PBE plus HSE06's difference at one k-point, with HSE06 band edges predicts that the tellurium–tin complex in a silicon layer of thickness 4 µm and dopant density 6.2×10¹⁴ cm⁻³ has a first level above the valence edge of 0.672 eV and a last level's depth under the conduction edge of 0.193 eV.
Our DFT code (PBEsol) predicts that SiC: 4H-SiC with 1 Al and 2 C added, and 2 Si removed, in charge state −1, structure 0d3032 has an energy from the start of -4.34 eV.
r2SCAN meta-GGA gives SrSc4Au4 [P4/nmm] an energy of formation of -0.76 eV/atom.
effective-mass theory with HSE06 parameters and dopant level, in ionisation statistics predicts that GaAs with 2×10¹³ cm⁻³ Ge at +0.3% strain has a freeze-out temperature of 39.3 K.
BEEF-vdW predicts that orthorhombic AlErB₄ [Pbam] has an energy of formation of -0.51 eV/atom.
r2SCAN meta-GGA gives TbNi4In [F-43m] a volume of 14.2 Å³/atom.
GGA-PBE predicts that cubic Re₂Y [Fd3̄m] has an energy of formation of -0.18 eV/atom. When Re2Y (P63/mmc) is measured, the formation enthalpy is -32.45 kcal/mol (298 K).
VASP (PBEsol with hybrid band edges) gives Si_(1−x)Ge_x (x = 10%) doped with 10^19.45 cm⁻³ B and grown at 425 °C a log10 of the holes per cm³ of 19.45, an acceptor level of 0.0254 eV and a supersaturation of 0.564 eV.